Calculated properties

* F-doped SnO$_2$ (P42/mnm, 2.08% of O sites substituted, 1.1×10²¹ cm⁻³), non-SOC calculation, ordered array of neutral impurities, host at its undoped r2SCAN lattice constants: LAK on r2SCAN geometries (remark: not checked against measurements) band velocity at E$_F$ normalised to the undoped value after correction for band folding by the dopant array 0.99, unfolded spectral weight at the Fermi wave vector k$_F$ 98 %, fraction of the band's weight on fluorine at the Fermi surface 0.8 %, replaced-atom character of the undoped band at the Fermi surface 0.9 %
* aqueous cleavage of the Si-O bond of Si(OH)2-O in the ring Si(OH)2O(SiH2O)3 (a cluster model of SiO2) by HF2⁻, 3 added explicit waters, c(etchant) = 1 mol/L, along the associative path: ωB97M-V/SMD//B3LYP-D4 (remark: this method missed its lab check) gas-phase electronic component of the free-energy barrier at 25 °C -114.7 kJ mol⁻¹, continuum solvation contribution to ΔG‡ at 25 °C 78.6 kJ mol⁻¹, contribution of the zero-point energy change to the free energy of activation at 25 °C 15.0 kJ mol⁻¹, finite-temperature enthalpy correction to the Gibbs free energy barrier (without ZPVE) at 25 °C -2.5 kJ mol⁻¹, -TΔS term in the Gibbs free energy barrier at 25 °C 62.3 kJ mol⁻¹
* perovskite-type SrTiO$_3$, (110) film at +2% biaxial strain, space group Cc, pseudocubic axes a ≤ b: PBEsol on r2SCAN+rVV10 geometries (remark: not checked against measurements) average strontium Born charge along a 2.54 e, average Born effective charge of Sr along the b axis 2.54 e, avg. Sr Born effective charge (BEC, cc component) 2.59 e, average titanium Born charge along a 6.80 e, average Born effective charge of Ti along the b axis 6.80 e, avg. Ti Born effective charge (BEC, cc component) 6.28 e
* the aqueous conversion of [CrCl(H2O)4]⁺ (square pyramidal, quintet) to [CrCl(H2O)3]⁺ (square planar, quintet), balanced by liquid water: ωB97M-V/SMD//B3LYP-D4 with no outer waters (remark: not checked against measurements) ΔG° at 25 °C 12.7 kJ mol⁻¹
* amorphous Al$_2$O$_3$ surface with an OH density of 7.2 nm⁻², reaction O-H* + SiMe2Cl2 → O-SiMe2Cl* + HCl (SiMe2Cl2 = dichlorodimethylsilane), surface cell area 1.11 nm²: r2SCAN+rVV10 (remark: not checked against measurements; one patch of a glass that a learned potential made; the slab has a lower form) ΔE$_{rxn}$ (separated reactants → separated products) -0.59 eV
* clean TiN(100) surface, reaction Ru(dmbd)(CO)3 → Ru(dmbd)(CO)2* + CO* (Ru(dmbd)(CO)3 = tricarbonyl(2,3-dimethylbutadiene)ruthenium) at a full inhibitor layer of acetylacetone (enol) (bound by Hacac → C5H7O2* + ½ H2; 3.4 per nm²), surface cell area 1.78 nm²: r2SCAN+rVV10 (remark: not checked against measurements; from a constrained structure, not a true saddle) transition-state energy relative to the separated reactants 3.19 eV, inhibitor-induced shift in transition-state energy (inhibited minus uninhibited surface, each at its best site) 4.18 eV
* amorphous Ga-Zn-O with Ga:Zn = 5:1, O atom (neighbours Ga at 1.78 Å (which has 4 O), Ga at 1.82 Å (4 O); 2.51 Å from the defect) at an O vacancy holding two H (charge +1; as unbonded H and H on metal; the missing O was bonded to 3 Ga; nearest metals Ga at 1.7 Å, Ga at 2.1 Å, Ga at 2.5 Å, Ga at 3.0 Å and Ga at 3.4 Å): r2SCAN (remark: a learned potential made the glass; this form is never the stable one in HSE06) atomic s spin population ρ$_s$ in the PAW sphere 0.002 electrons, p-orbital spin population in the atom's PAW sphere 0.067 electrons
* gas-phase dissociative electron attachment e⁻ + TiMeCl → TiMe + Cl⁻: PBE0-D3(BJ)//ωB97X-D3(BJ) (remark: not checked against measurements) thermodynamic threshold (T = 0 K) 1.35 eV
* SiCl$_4$ on clean GaP(110), coverage 0.80 per nm², reacted: split into SiCl3 (on P) and Cl (on Ga), 1 Si-Cl bond opened: r2SCAN+rVV10 (remark: this method missed its lab check; other products may be lower) reactive chemisorption energy, gas-phase reference (negative = exothermic) -1.45 eV
* adsorbed SiCl$_4$ on Si(111):H with every surface Si site bearing one H, coverage 0.87 × 10¹⁴ cm⁻², molecular state: r2SCAN+rVV10 minimum nonbonded Cl(ads)···H(surf) distance 3.07 Å, largest Δr(Si–Cl) upon adsorption 0.002 Å
* V_O with added Cl near the a-SiO$_2$/a-InGaZnO$_4$ interface, 1.6 Å into the a-SiO$_2$ from interface 1: HSE06 (remark: one site in one model; shallow levels aren't counted; includes a wider rearrangement of the stack) Fermi-level-independent charge state in the band gap of amorphous InGaZnO$_4$ 1 e
* amorphous InGaZnO4 of low density (4.75 g/cm³), O atom (bonded to 2 In and 2 Zn at 1.97 to 2.34 Å), defect-free, quenched sample 3: r2SCAN with semicore states (remark: such values missed their lab check; a learned potential made the glass) C_Q(¹⁷O) -2.89 MHz
* reaction Rh(CH$_3$C(O)CC(CH$_3$)O)* → Rh* + CH$_3$C(O)CC(CH$_3$)O* on Al/Rh-terminated RhAl(110): harmonic transition-state theory on optB88-vdW//rev-vdW-DF2 (remark: the same calculation in rev-vdW-DF2 missed its lab check on barriers) log10 k$_{fwd}$ (s⁻¹) at 200 °C 11.6, log10 k$_{fwd}$ (s⁻¹) at 300 °C 11.9, log10 k$_{fwd}$ (s⁻¹) at 400 °C 12.1, log10(k$_{rev}$/s⁻¹) at 300 °C, per site at unit coverages 11.9
* HfO$_2$/Si(001) stack, Hf atom (bonded to 6 O at 2.01 to 2.11 Å; 6.9 Å into the amorphous HfO2 from the interface) in a stack: HSE06 (remark: one small model of the interface) ground-state IAO charge of Hf 1.51 e
* C [Fd-3m], Mg on C's site, charge +1, 3 unpaired electrons, no free-carrier scattering, 1e20 defects/cm³: PBEsol (partly with r2SCAN force constants) + T-matrix and Boltzmann transport (remark: the same calculation in r2SCAN missed its lab check on dopants that give free carriers; leaves out scattering by the defect's spin or reorientation; from a small supercell, whose images affect the defect strongly) lattice thermal conductivity (T = 300 K, boundary mean free path Λ$_b$ = 20 nm) 63.8 W/(m·K), lattice thermal conductivity (T = 300 K, boundary mean free path Λ$_b$ = 100 nm) 173 W/(m·K), lattice thermal conductivity (T = 300 K, boundary mean free path Λ$_b$ = 1000 nm) 338 W/(m·K)
* vacancy-compensated B-doped Pca2₁ Hf$_{0.5}$Zr$_{0.5}$O$_2$, B on 6.25% of cation sites and vacancies on 1.56% of O sites, zero pressure, one Hf$_{15}$Zr$_{15}$B$_2$O$_{63}$ SQS: r2SCAN (remark: not checked against measurements) orientationally averaged ε$_∞$ 4.70
* gaseous B(O)H, name: hydridooxoboron: ωB97M-V without VV10//ωB97X-D3(BJ) (remark: not checked against measurements) mean static electronic polarizability volume α′ 2.51 Å³
* clean RuAl(110) surface, surface Ru atom (bonded to 6 Al and 4 Ru, and to N of the adsorbate; 0.3 Å above the adsorbate-free surface's top heavy atom; one of 2 alike) beside intact adsorbed Ti(NMe2)4, adsorption density 1.00 nm⁻²: r2SCAN+rVV10 smallest bonded Ru–Al distance 2.57 Å, longest Ru-Al bond distance 2.75 Å, lower end of the Ru–Ru bond-length range 2.92 Å, upper end of the Ru–Ru bond-length range 3.17 Å, surface–adsorbate Ru–N bond length 2.18 Å
* Ru single atom on pristine 1H-phase MoTe$_2$ monolayer, free-standing: r2SCAN+rVV10 (remark: not checked against measurements; a trap on the path costs more to leave) out-of-plane migration barrier through the layer from the landing site 0.66 eV
* wurtzite Al0.67Sc0.33N with La on 12.5% of the cation sites, stress-free, one quasi-random Al26Sc16La6N48 cell, uniform polarization reversal through the layered hexagonal structure: PBEsol (remark: the same calculation in r2SCAN+rVV10 missed its lab check; real films switch at far lower fields) E$_c$ (intrinsic, max. path slope, forward) 15.9 MV/cm, E$_c$,int from the path's maximum slope, backward direction 17.8 MV/cm
* reaction Al(Me-amd)Cl* → AlCl* + Me-amd* on Al-terminated θ-CuAl2(001), Me-amd: N,N'-dimethylacetamidinate: r2SCAN+rVV10//rev-vdW-DF2 (remark: the same calculation in rev-vdW-DF2 missed its lab check; the saddle has no imaginary mode on a rigid slab) activation energy (E$_a$) relative to the adsorbed reactant state 0.57 eV
* the reaction AlCpI* → AlI* + (Cp)* on Al-terminated γ-TiAl(110): r2SCAN+rVV10//rev-vdW-DF2 (remark: the same calculation in rev-vdW-DF2 missed its lab check; the slab's lower magnetic state isn't used) activation energy (E$_a$) relative to the adsorbed reactant state 0.41 eV
* tetragonal (P42/nmc) HfO2 with Ca on 6.25% of the cation sites and compensating vacancies on 3.12% of the O sites, clamped to the polar phase's (001) plane at +2% biaxial strain, in its own lowest orientation, one quasi-random Hf30Ca2O62 cell: LDA (remark: not checked against measurements; the tetragonal cell is distorted, and is tetragonal only on average) orientationally averaged ε$_∞$ 4.99
* Al_Ga + F near the interface of amorphous Al$_2$O$_3$ on amorphous InGaZnO$_4$, 2.2 Å into the a-InGaZnO$_4$ from interface 1: HISS (remark: one site in one model; an unsure charge correction; the same calculation in HSE06 missed its lab check) +1/-1 trap level above the valence band edge of amorphous InGaZnO$_4$ 1.65 eV